Simulation summary

Formula  Space group  System  Functional  Remark  Substitution energy [eV]
ZnCu2GeTe4  I-42m  Nb substitutional on Ge, 1 in 5  PBEsol  doubtful  0.83
Rb3OI  Pm-3m  Br substitutional on I, 1 in 7  PBEsol  -  -0.25